First-principles data

Within r²SCAN on HSE06 geometries, Pd on Hf's site in monoclinic HfO2 (space group P21/c) (charge -1, spin 1/2, about C1 symmetry, nucleus: Pd with 6 O at 1.97 to 2.24 Å, part of the defect and with the most spin) (remark: transition-metal guests' couplings missed their lab check; the orbital term is left out, and may be large) is found to have an axial term (A∥ − a)/2 of the hyperfine interaction with the palladium-105 nucleus of -34.6 MHz.